DFT results

- HfLa2O5 (Cmcm), 600 K: r2SCAN median free path (heat carriers) 13 nm, median speed (heat carriers) 2.5 km/s, median lifetime (heat carriers) 4.0 ps
- cupric oxide (P42/mmc), 300 K: r2SCAN median free path (heat carriers) 94 nm, median speed (heat carriers) 4.4 km/s, median lifetime (heat carriers) 21 ps
- ZnTa2O6 (P321), at 600 K: r2SCAN median free path (heat carriers) 19 nm, median speed (heat carriers) 2.9 km/s, median lifetime (heat carriers) 6.6 ps
- AgCaSeTe2Y (Cmcm), 300 K: r2SCAN+rVV10 median free path (heat carriers) 14 nm, median speed (heat carriers) 1.7 km/s, median lifetime (heat carriers) 7.2 ps
- monoclinic zinc tungstate, 600 K: r2SCAN median free path (heat carriers) 4.1 nm, median speed (heat carriers) 2.6 km/s, median lifetime (heat carriers) 1.8 ps
- AlCoGaO4 (P41), 300 K: r2SCAN+U median free path (heat carriers) 290 nm, median speed (heat carriers) 4.5 km/s, median lifetime (heat carriers) 48 ps
- M'-ytterbium tantalate, 600 K: r2SCAN median free path (heat carriers) 8.6 nm, median speed (heat carriers) 2.6 km/s, median lifetime (heat carriers) 3.5 ps
- half-Heusler AuHoSn, 300 K: r2SCAN median free path (heat carriers) 48 nm, median speed (heat carriers) 1.9 km/s, median lifetime (heat carriers) 24 ps